Computed values

chlorinated monoclinic HfO<sub>2</sub>(-111) slab with a terminal Cl density of 2.3 nm⁻² and a bridging Cl density of 6.9 nm⁻², reaction Cl* + Hf(MeCp)2Me(OMe) → OMe* + Hf(MeCp)2MeCl (Hf(MeCp)2Me(OMe) = methoxo(methyl)bis(methylcyclopentadienyl)hafnium), 1.31 nm² supercell, gas pressure 10 Pa
functional: transition-state theory on rev-vdW-DF2//r2SCAN+rVV10
remark: this method missed its lab check on sticking probabilities; includes the strain of a crowded layer; with estimated vibrations
log10 of the rate constant from the adsorbed state in s⁻¹ at 250 °C: -7.2